{"formula": "Pb5SnS4Se2", "sg": "P-3m1", "case": "+2.4% biaxial strain in the (11-20) plane, other dimensions held", "xc": "r2SCAN+rVV10", "E_strain [meV atom⁻¹]": 12.40, "half-trace of the in-plane stress tensor (compression negative) [GPa]": 2.925}
{"formula": "Mg2Sc2Ni intermetallic", "sg": "I4/mmm, No. 139", "case": "+2% (001) biaxial strain", "xc": "MACE-MPA-0 (machine-learned potential)", "lowest ω_opt(Γ) (< 0 if imaginary) [cm-1]": 93.06}